one Mn atom on free-standing pristine graphene, at 2% biaxial tension
functional: RPBE on r²SCAN+rVV10 geometries
remark: not checked against measurements; assumes that the spin changes freely
through-plane migration barrier across the sheet from the landing site: 7.23 eV

one Pb atom on free-standing monolayer 1H-MoTe2 with one Te vacancy in the upper face
functional: RPBE on r²SCAN+rVV10 geometries
remark: not checked against measurements; assumes that the spin changes freely
energy barrier for penetration through the sheet from above, measured from the landing site: 3.74 eV
crossing barrier from the lower face to the upper face, with the landed adatom as initial state: 1.76 eV

Re adatom on free-standing 1H-MoSe2 monolayer with a MoSe_6 vacancy, one Mo removed with all six nearest Se
functional: r²SCAN+rVV10
remark: not checked against measurements; the empty opening is metastable; a trap on the path costs more to leave; leaving the opening costs more
through-plane migration barrier across the sheet from the landing site: 0.76 eV

system of one Cl atom and an unsupported 1H-MoS2 monolayer with one vacant S site in its upper face
functional: r²SCAN+rVV10
remark: r2SCAN+rVV10 missed the one such barrier measured; bonds of the sheet break open; new bonds form within the sheet; the guest pulls one of the sheet's atoms from its place; the atom probably desorbs more easily than it passes
penetration barrier from the landing site, approaching from above: 6.65 eV
below-to-above crossing barrier from the landing site: 4.42 eV